Calculated properties

- uncovered monoclinic WO3 (001), ligand transfer O* + SF4 → O-SF3* + F*, which hands F to a top W atom (originally bonded to 5 O), 1.08 nm² surface cell: r2SCAN+rVV10 length of the new F-W bond in the product 1.93 Å, length of the new S-O bond in the product 1.83 Å